Computed values

HSE12s run on MoPt2Ag (P4/mmm) finished: elastic constant C13 = 148.7 GPa, elastic constant C33 = 271.9 GPa, elastic constant C44 = 91.62 GPa, Poisson's ratio (Hill average) = 0.304, longitudinal speed of sound in a polycrystal = 4.496 km/s, transverse speed of sound in a polycrystal = 2.385 km/s
GGA-PBEsol run on SrCaLi2P2 (P-3m1) finished: elastic constant C13 = 28.22 GPa, elastic constant C33 = 69.55 GPa, elastic constant C44 = 42.96 GPa, Poisson's ratio (Hill average) = 0.183, longitudinal speed of sound in a polycrystal = 6.069 km/s, transverse speed of sound in a polycrystal = 3.779 km/s
GGA-PBEsol run on MgBeZn2O4 (#156) finished: elastic constant C13 = 108.3 GPa, elastic constant C33 = 278.4 GPa, elastic constant C44 = 40.90 GPa, Poisson's ratio (Hill average) = 0.432
GGA-PBEsol run on YGaCO (R-3m) finished: elastic constant C13 = 96.38 GPa, elastic constant C33 = 252.1 GPa, elastic constant C44 = 89.10 GPa, Poisson's ratio (Hill average) = 0.241, longitudinal speed of sound in a polycrystal = 7.061 km/s, transverse speed of sound in a polycrystal = 4.125 km/s
GGA-PBEsol run on Ge5Si7 (#156) finished: elastic constant C13 = 35.85 GPa, elastic constant C33 = 177.7 GPa, elastic constant C44 = 52.15 GPa, Poisson's ratio (Hill average) = 0.218, Vickers hardness (empirical estimate) = 8.737 GPa, longitudinal speed of sound in a polycrystal = 6.609 km/s
GGA-PBEsol run on NaAgPtH6 (#149) finished: elastic constant C13 = 10.60 GPa, elastic constant C33 = 29.45 GPa, elastic constant C44 = 3.40 GPa, Poisson's ratio (Hill average) = 0.380
N12 run on Sr3Se2Te (P-3m1) finished: elastic constant C13 = 26.51 GPa, elastic constant C33 = 65.25 GPa, elastic constant C44 = 31.90 GPa, Poisson's ratio (Hill average) = 0.234, longitudinal speed of sound in a polycrystal = 3.933 km/s, transverse speed of sound in a polycrystal = 2.316 km/s
GGA-PBEsol run on Na5CuSb2 (#166) finished: elastic constant C13 = 5.94 GPa, elastic constant C33 = 58.72 GPa, elastic constant C44 = 1.05 GPa, Poisson's ratio (Hill average) = 0.373
r²SCAN run on MgNi2Al (#123) finished: elastic constant C13 = 114.5 GPa, elastic constant C33 = 175.4 GPa, elastic constant C44 = 103.6 GPa, Poisson's ratio (Hill average) = 0.304, longitudinal speed of sound in a polycrystal = 6.215 km/s, transverse speed of sound in a polycrystal = 3.301 km/s
GGA-PBEsol run on MgIn2SnN4 (#121) finished: elastic constant C13 = 112.9 GPa, elastic constant C33 = 169.8 GPa, elastic constant C44 = 86.78 GPa, Poisson's ratio (Hill average) = 0.314, longitudinal speed of sound in a polycrystal = 5.830 km/s, transverse speed of sound in a polycrystal = 3.034 km/s
GGA-PBEsol run on MgSc3Mn2 (#123) finished: elastic constant C13 = 52.71 GPa, elastic constant C33 = 87.35 GPa, elastic constant C44 = 48.22 GPa, largest spin moment on one atom = 1.864 μB, Poisson's ratio (Hill average) = 0.281, longitudinal speed of sound in a polycrystal = 5.342 km/s
GGA-PBEsol run on Ti2RuZn (P4/mmm) finished: elastic constant C13 = 130.1 GPa, elastic constant C33 = 199.8 GPa, elastic constant C44 = 86.54 GPa, Poisson's ratio (Hill average) = 0.294, longitudinal speed of sound in a polycrystal = 6.070 km/s, transverse speed of sound in a polycrystal = 3.276 km/s
GGA-PBEsol run on RbCsIn2Se4 (P-6m2) finished: elastic constant C13 = 23.02 GPa, elastic constant C33 = 70.33 GPa, elastic constant C44 = 18.71 GPa, Poisson's ratio (Hill average) = 0.296, longitudinal speed of sound in a polycrystal = 3.384 km/s, transverse speed of sound in a polycrystal = 1.821 km/s
GGA-PBEsol run on NbRhPtZn (I-4m2) finished: elastic constant C13 = 185.8 GPa, elastic constant C33 = 368.9 GPa, elastic constant C44 = 90.91 GPa, Drude plasma energy (mean over directions) = 3.301 eV, Drude plasma energy (in the basal plane) = 2.861 eV, Drude plasma energy (along c) = 4.039 eV
HSE run on ordered Sr0.5Ba0.5Br (#166) finished: elastic constant C13 = 13.35 GPa, elastic constant C33 = 24.63 GPa, elastic constant C44 = 4.15 GPa, Poisson's ratio (Hill average) = 0.357, longitudinal speed of sound in a polycrystal = 2.614 km/s, transverse speed of sound in a polycrystal = 1.234 km/s
GGA-PBEsol run on Al2S2Te (#109) finished: elastic constant C13 = 15.04 GPa, elastic constant C33 = 52.12 GPa, elastic constant C44 = 21.84 GPa, Poisson's ratio (Hill average) = 0.210, longitudinal speed of sound in a polycrystal = 4.085 km/s, transverse speed of sound in a polycrystal = 2.474 km/s
GGA-PBEsol run on WPtNi (I4mm) finished: elastic constant C13 = 214.0 GPa, elastic constant C33 = 376.9 GPa, elastic constant C44 = 160.7 GPa, Drude plasma energy (mean over directions) = 5.722 eV, Drude plasma energy (in the basal plane) = 6.233 eV, Drude plasma energy (along c) = 4.530 eV
HSE run on La2PtTe (#166) finished: elastic constant C13 = 45.59 GPa, elastic constant C33 = 109.4 GPa, elastic constant C44 = 18.48 GPa, Poisson's ratio (Hill average) = 0.336, longitudinal speed of sound in a polycrystal = 3.373 km/s, transverse speed of sound in a polycrystal = 1.677 km/s
GGA-PBEsol run on Bi2Pd (#139) finished: elastic constant C13 = 49.17 GPa, elastic constant C33 = 79.24 GPa, elastic constant C44 = 17.02 GPa, Poisson's ratio (Hill average) = 0.368, longitudinal speed of sound in a polycrystal = 2.775 km/s, transverse speed of sound in a polycrystal = 1.268 km/s
optPBE-vdW run on AlGeTe3 (#162) finished: elastic constant C13 = 6.78 GPa, elastic constant C33 = 23.19 GPa, elastic constant C44 = 4.72 GPa, Poisson's ratio (Hill average) = 0.269
HSE12s run on LaAgNiZn (#160) finished: elastic constant C13 = 50.30 GPa, elastic constant C33 = 96.32 GPa, elastic constant C44 = 20.46 GPa, Poisson's ratio (Hill average) = 0.353, longitudinal speed of sound in a polycrystal = 3.683 km/s, transverse speed of sound in a polycrystal = 1.754 km/s
GGA-PBEsol run on Hf2WPd (#123) finished: elastic constant C13 = 131.9 GPa, elastic constant C33 = 237.1 GPa, elastic constant C44 = 73.18 GPa, Poisson's ratio (Hill average) = 0.335, longitudinal speed of sound in a polycrystal = 4.158 km/s, transverse speed of sound in a polycrystal = 2.070 km/s
GGA-PBEsol run on HfRu2Sb (P4/mmm) finished: elastic constant C13 = 165.0 GPa, elastic constant C33 = 327.3 GPa, elastic constant C44 = 84.49 GPa, Drude plasma energy (mean over directions) = 3.726 eV, Drude plasma energy (in the basal plane) = 2.758 eV, Drude plasma energy (along c) = 5.142 eV
GGA-PBEsol run on ordered AlP0.8Sb0.2 (#119) finished: elastic constant C13 = 59.85 GPa, elastic constant C33 = 113.3 GPa, elastic constant C44 = 51.58 GPa, Poisson's ratio (Hill average) = 0.278, Vickers hardness (empirical estimate) = 6.173 GPa, longitudinal speed of sound in a polycrystal = 6.806 km/s
GGA-PBEsol run on ZrNbCO (#123) finished: elastic constant C13 = 82.42 GPa, elastic constant C33 = 581.6 GPa, elastic constant C44 = 79.25 GPa, Drude plasma energy (mean over directions) = 7.288 eV, Drude plasma energy (in the basal plane) = 8.155 eV, Drude plasma energy (along c) = 5.136 eV
rev-vdW-DF2 run on PtN2O2 (#166) finished: elastic constant C13 = 10.62 GPa, elastic constant C33 = 23.95 GPa, elastic constant C44 = 1.82 GPa, Poisson's ratio (Hill average) = 0.287
GGA-PBEsol run on ScAgSe2 (P-421m) finished: elastic constant C13 = 56.33 GPa, elastic constant C33 = 87.80 GPa, elastic constant C44 = 39.03 GPa, Poisson's ratio (Hill average) = 0.300, longitudinal speed of sound in a polycrystal = 4.222 km/s, transverse speed of sound in a polycrystal = 2.256 km/s
HSE run on LaPd2Au (#123) finished: elastic constant C13 = 79.03 GPa, elastic constant C33 = 152.8 GPa, elastic constant C44 = 12.46 GPa, Poisson's ratio (Hill average) = 0.398, longitudinal speed of sound in a polycrystal = 3.449 km/s, transverse speed of sound in a polycrystal = 1.420 km/s
HISS run on LiIn2BiI6 (#146) finished: elastic constant C13 = 4.22 GPa, elastic constant C33 = 12.15 GPa, elastic constant C44 = 3.87 GPa, Poisson's ratio (Hill average) = 0.279, longitudinal speed of sound in a polycrystal = 1.824 km/s, transverse speed of sound in a polycrystal = 1.009 km/s
HSE run on MnPd2Pt (#123) finished: elastic constant C13 = 146.3 GPa, elastic constant C33 = 227.6 GPa, elastic constant C44 = 98.18 GPa, largest spin moment on one atom = 4.418 μB, Poisson's ratio (Hill average) = 0.325, longitudinal speed of sound in a polycrystal = 4.501 km/s
r²SCAN run on YAgSi (#187) finished: elastic constant C13 = 70.63 GPa, elastic constant C33 = 65.52 GPa, elastic constant C44 = 52.62 GPa, Drude plasma energy (mean over directions) = 4.795 eV, Drude plasma energy (in the basal plane) = 3.578 eV, Drude plasma energy (along c) = 6.585 eV
GGA-PBEsol run on NaCaMgInBr6 (R3) finished: elastic constant C13 = 18.94 GPa, elastic constant C33 = 29.40 GPa, elastic constant C44 = 11.32 GPa, Poisson's ratio (Hill average) = 0.339, longitudinal speed of sound in a polycrystal = 3.128 km/s, transverse speed of sound in a polycrystal = 1.544 km/s